First-principles data

At the r²SCAN+rVV10 level, an m-HfO2 (010) slab in vacuum (P21/c, 6 cation layers) (with 3 H2O taken up on each face per 26 Å² cell) (remark: not checked against measurements) shows a longitudinal surface stress along the 5.09 Å edge of the surface cell (negative if compressive) of -1.19 N/m, a surface stress ⊥ 5.09 Å cell edge (+ tensile, − compressive) of -1.20 N/m and an absolute off-diagonal component of the surface stress tensor, with one axis along the 5.09 Å cell edge of 0.60 N/m.